First-principles data

Formula & Space group & Case & Method & Remark & Work function [eV] \\
\hline
InGaO2 & R-3m & (11-20) surface, 9.0 Å film & PBEsol+D3(BJ) & - & 4.37 \\
(11$\bar{2}$0) NiCo$_{2}$VSi$_{5}$ surface & P3m1 & film thickness 3.8 Å & vdW-DF-C09 & - & 4.59 \\
Nb$_{2}$Se$_{3}$ & P3m1 & atomically thin sheet, N = 3 layers & rVV10 & doubtful & 5.26 \\
(001) VO surface & P4/nmm & film thickness 13.4 Å & PBEsol+U & doubtful & 3.06 \\
(110) AlRhRuNb surface & P4mm & film thickness 4.2 Å & vdW-DF3-opt2 & - & 4.73 \\
TaMo5 & P-3m1 & (11-20) surface, 4.5 Å film & HSE & - & 4.49 \\
(010) FeBaN$_{3}$ surface & C2/m & film thickness 4.4 Å & GGA-PBEsol & - & 2.70 \\
(100) CoMo$_{2}$B$_{2}$ surface & Immm & film thickness 11.0 Å & r2SCAN+rVV10 & - & 4.53 \\